With MACE-MPA-0 (machine-learned potential), we obtain for Ag3GaPd4 (space group #139) a G_Hill of 37.03 GPa, a Young's modulus (Voigt–Reuss–Hill average) of 100.8 GPa, a C11 of 160.0 GPa, a C12 of 82.67 GPa, a C13 of 115.0 GPa and a C33 of 145.2 GPa.

Calculations on Cd3Hg2Te5 (space group #44) with Stillinger-Weber (force field) yield a G_Hill of 17.57 GPa, a Young's modulus (Voigt–Reuss–Hill average) of 46.32 GPa, a ν_VRH of 0.318, a longitudinal wave velocity of the polycrystalline aggregate of 3.125 km/s, a speed of sound (shear waves, polycrystal) of 1.613 km/s and a Debye temperature from elastic wave velocities of 166.2 K.

Calculations on NiSiZr (space group #139) with PET-OMat-S (machine-learned potential) yield a G_Hill of 93.53 GPa, a Young's modulus (Voigt–Reuss–Hill average) of 234.2 GPa, a C11 of 240.2 GPa, a C12 of 112.0 GPa, a C13 of 104.9 GPa and a C33 of 295.4 GPa.

With MACE-MPA-0+D3(BJ) (machine-learned potential), we obtain for BiCuS3Sr (space group #11) a G_Hill of 25.78 GPa, a Young's modulus (Voigt–Reuss–Hill average) of 66.71 GPa, a ν_VRH of 0.294, a longitudinal wave velocity of the polycrystalline aggregate of 4.031 km/s, a speed of sound (shear waves, polycrystal) of 2.178 km/s and a Debye temperature from elastic wave velocities of 253.6 K.

Calculations on K4Pd2Se3Te (space group #8) with HSE yield a G_Hill of 10.25 GPa, a Young's modulus (Voigt–Reuss–Hill average) of 27.33 GPa, an alloy formation enthalpy from the Cmc21 parent compounds K2PdSe2 and K2PdTe2 of 9.093 meV atom⁻¹, a ν_VRH of 0.333, a longitudinal wave velocity of the polycrystalline aggregate of 3.159 km/s and a speed of sound (shear waves, polycrystal) of 1.581 km/s.

Calculations on Mo4NbTa4V3W4 (space group #38) with PET-MAD-S 1.6 (machine-learned potential) yield a G_Hill of 67.29 GPa, a Young's modulus (Voigt–Reuss–Hill average) of 179.8 GPa, a highest Gamma-point phonon wavenumber of the calculated cell of 245.2 1/cm, an alloy formation enthalpy from the Cmmm parent compounds TaNbWMo and TaVWMo of 8.999 meV atom⁻¹, a ν_VRH of 0.336 and a longitudinal wave velocity of the polycrystalline aggregate of 4.486 km/s.

Calculations on Ba2CdO2S2Zn (space group #156) with GGA-PBEsol yield a G_Hill of 23.66 GPa, a Young's modulus (Voigt–Reuss–Hill average) of 62.67 GPa, a C11 of 95.95 GPa, a C12 of 51.83 GPa and a C13 of 42.44 GPa.

Calculations on Cd2HgS8Zn5 (space group #8) with GGA-PBEsol yield a G_Hill of 25.57 GPa, a Young's modulus (Voigt–Reuss–Hill average) of 68.41 GPa and a ν_VRH of 0.338.